DFT results

NbSi3C2Ge2 (P3m1), under 15 GPa by DFT-PBEsol -> cell volume per atom 13.0 Å3/atom
high quartz (SiO2), biaxially strained by +1.2% in the (0001) plane by DFT-PBE (remark: doubtful: the differences between the cells may be largely numerical noise or rounding) -> directionally averaged hole effective mass (harmonic mean) 2.463 m₀
HfZr2GeO8 (Cm), in the HfTi2GeO8 lattice by DFT-PBE -> calculated lowest direct bandgap 4.322 eV
Co3IrSi4 (R3) by GFN1-xTB (tight binding) -> incompressibility 171 GPa
BaTi2SnO6 (R32), under 6 GPa by DFT-r2SCAN -> calculated lowest direct bandgap 1.690 eV
Ru2Co (C2/c), in the Ru2Rh lattice by TPSS -> net magnetization 0.39 μB per atom
Mo2S3Se (Pmm2) by PET-MAD-S 1.6+D3(BJ) (machine-learned potential) -> formation energy from the elements -0.99 eV atom⁻¹
Ti3V2CN4 (R3m) by GFN1-xTB (tight binding) -> cell volume per atom 8.6 Å3/atom